Simulation summary

We ran PBEsol ΔSCF on r2SCAN+rVV10 geometries on a surface Ta atom (bonded to H and 4 N, and to Si of the adsorbate; 0.5 Å below the adsorbate-free surface's top heavy atom; one of 2 alike) beside reacted trisilylamine (split into SiH2 (on N and Ta), 3 × H (on Ta) and H4NSi2 (on N and Ta)) on bare cubic TaN(100), distorted (coverage 0.65 per nm²) (remark: its lab check passed, but had no case like this; the thin slab distorts; the surface is metastable, as it has a lower form; the slab is probably too thin, so it may be 0.4 eV off; other products may be lower) and found that its Ta 4f7/2 BE shift from the substrate signal is -0.83 eV.